First-principles data

film of L12 ThRh3(111) on tetragonal molybdenum dioxide (101) / r²SCAN+rVV10 / work of separation (WoS) 2.71 J m-2 / shortest nearest-neighbour distance across the interface 2.06 angstrom